DFT results

Compound & Space group & Functional & Bulk modulus B$_0$ [GPa] \\
\hline
LaY$_6$In & #123 & r2SCAN & 40 \\
HfAgAuZn & F-43m & r2SCAN & 142 \\
Mg$_4$AgGa$_5$ & #123 & r2SCAN & 60 \\
FeU2Se5 & C2/c, monoclinic & r2SCAN & 72 \\